{"formula": "Cd4HgS5", "sg": "Imm2", "case": "+3% biaxial strain in the (001) plane, other dimensions held", "xc": "DFT-PBEsol", "min. optical phonon freq. at Γ (imag. as negative) [cm-1]": 31.87}
{"formula": "Pb2HfTiO6", "sg": "P4mm", "xc": "DFT-PBE", "min. optical phonon freq. at Γ (imag. as negative) [cm-1]": 44.08}